Crystal & System & Theory & Remark & Length of the Ge–Cl bond formed in the reaction, in the product geometry [angstrom] \\
\hline
Ge(111), with one F on each top Ge atom & etch step (*Ge)2GeF2 + Cl(g) → (*Ge)GeClF2 + *Ge• (Cl• breaking the Ge-Ge back bond; once the site has reacted with 1 F2), 1.25 nm² cell & r2SCAN+rVV10 & an adsorbed atom starts beneath the surface; the path was followed in a higher electronic state & 2.10 \\